Simulation summary

Q: What does DFT (PBE) give for KNbS3 (R3m) (-0.75% uniaxial strain along [0001])?
A: The cell length a is 6.935 Å, the c-axis length is 8.640 Å, the density ρ is 3.159 g/cm³, the mean nearest-neighbor separation is 2.509 Å, the min. S–1NN distance is 2.279 Å and the longest S–X distance (X = first-shell neighbor) is 2.279 Å.